First-principles data

| crystal | symmetry | system | theory | remark | ΔH$_{f}$ [eV atom⁻¹] | experimental value |
|---|---|---|---|---|---|---|
| Zn$_{4}$S$_{2}$SeTe | I$\bar{4}$ | - | SevenNet-0 (machine-learned potential) | - | -0.67 | - |
| A-type Y$_{2}$O$_{3}$ | - | - | MS1 | - | -3.70 | Y2O3 (Ia-3): formation enthalpy = -1900 kJ/mol (298 K) |
| Mg2Pt2AlGa | P-6m2 | 1 + 1 superlattice | HSE06 | doubtful: it includes the strain energy of another functional's geometry | -0.85 | - |
| CaMg2Sb2 | I4/mmm | - | PBEsol | - | -0.55 | - |
| Rb$_{2}$AgP | Cmcm | - | PET-OMAD-S (machine-learned potential) | - | -0.30 | - |
| SrMgCu$_{2}$ | P4/mmm | - | PET-OMat-S (machine-learned potential) | - | 0.00 | - |
| BeCu$_{2}$SiS$_{4}$ | Amm2 | - | PET-MAD-S 1.6 (machine-learned potential) | - | -0.68 | - |
| ZrTiMn$_{2}$Co$_{2}$ | Imm2 | (1+1) SL | PET-OMat-S (machine-learned potential) | - | -0.30 | - |